Computed values

crystal  space group  case  method  remark  result
tausonite (TiSrO₃)  -  Na_Ti center  r²SCAN  -  sodium Bader net charge at a total defect charge of +1 0.87 e
orthorhombic Sb₂Se₃  No. 62  Naᵢ center  r2SCAN+rVV10  this charge state isn't settled  sodium Bader net charge at a total defect charge of -1 0.83 e